Simulation summary

GGA-PBEsol gives the (10-10) facet of LuPdAl (P-62m, #189) (6.2 Å thick film) (remark: doubtful) a density of states within about 0.2 eV of the Fermi level of 0.914 states/eV per atom.